Simulation summary

Crystal & Space group & Method & Remark & Θ$_D$ (elastic) [K] & experiment \\
\hline
GdGeO & C2/m & SevenNet-l3i5 (machine-learned potential) & - & 306.9 & - \\
BaGa$_2$S$_2$Te$_2$ & Cccm & PET-MAD-S 1.6 (machine-learned potential) & - & 194.0 & - \\
CaCu$_2$Sn$_2$ & C2/m & HSE & - & 266.3 & - \\
ordered Cs$_{0.5}$Rb$_{1.5}$Te & P$\bar{4}$m2 & GGA-PBEsol & - & 109.3 & - \\
TiTaNi$_2$Si$_2$ & Amm2 & GGA-PBEsol & - & 363.7 & - \\
Cd$_2$Zr$_3$O$_8$ & C2/m & HSE & - & 351.3 & - \\
MgY$_2$HfO$_6$ & R$\bar{3}$ & GGA-PBEsol & - & 470.6 & - \\
Mg2Hg2ZnS5 & Cm & HSE & - & 247.6 & - \\
B$_4$NP$_2$As & Pmm2 & PET-OMAD-S (machine-learned potential) & - & 842.6 & - \\
Zn$_2$Ge$_2$PAs$_3$ & C2 & GGA-PBEsol & - & 343.4 & - \\
Zr$_2$C (dizirconium carbide) & R$\bar{3}$m & GGA-PBEsol & - & 431.4 & - \\
cotunnite (PbCl2) & Pnma & GGA-PBEsol & - & 148.0 & Debye temperature = 148.7 K (orthorhombic, 298 K, from elastic constants, from Hill average velocities, Brillouin scattering elastic constants) \\
RaSrSe2 & R-3m & SOGGA & - & 206.7 & - \\
Pb3CdS4 & R-3m & GGA-PBEsol & - & 218.2 & - \\
ordered ZnS$_{0.25}$Se$_{0.25}$Te$_{0.5}$ & P3m1, trigonal & PBEsol+D3(BJ) & - & 241.2 & - \\
WInO$_4$ & C2/m & PET-OMat-S (machine-learned potential) & doubtful: it relaxed to a cell whose proportions differ from the given one's by over 8% & 442.8 & - \\